formula  case  method  remark  formation energy relative to monoclinic P21/c bulk and gas-phase H2O at 0 K [meV per cation]
unsupported 2-cation-layer ZrO2 (111) slab cleaved from the monoclinic P21/c phase  surface loading of 4 H2O for every 49 Å² of each face  HSE06 on r2SCAN+rVV10 geometries  not checked against measurements  -60.0
unsupported 5-cation-layer Hf0.5Zr0.5O2 (-111) slab cleaved from the monoclinic P21/c phase  interleaved Hf and Zr planes, top and bottom surfaces each with 5 H2O adsorbed per 44 Å² cell  one-shot HSE06 on r2SCAN+rVV10 orbitals and geometries  not checked against measurements  -136.9